Crystal & Symmetry & System & Functional & Result \\
\hline
Pb4Hg2Se4TeS & Cm & - & PET-MAD-S 1.6 (machine-learned potential) & formation enthalpy -0.40 eV atom⁻¹ \\
Al4N3Sb & P3m1 & at 3 GPa & HSE06 & lowest optical phonon frequency at Γ (imaginary shown as negative) 24.03 1/cm \\